Calculations on Cd2SeTe [P3m1] with Stillinger-Weber (force field) yield a volume of 31 Å3/atom.
Calculations on Sr2PbTiO6 [P4mm, No. 99] (applied [110]–[001] shear of +3%) with mBJ yield a harmonic mean of the directional hole effective masses of 1.504 m0.
With HSE06@PBE, we obtain for ordered KTa0.5Nb0.5O3 [Pm, No. 6] (-0.75% (001) biaxial strain) a calculated energy gap of 3.8 eV. Measurements on unstrained KTa0.5Nb0.5O3 (alloy) find a band gap of 3.6 eV.
With LDA, we obtain for GeO [Cmc21] a volume of 14 Å3/atom.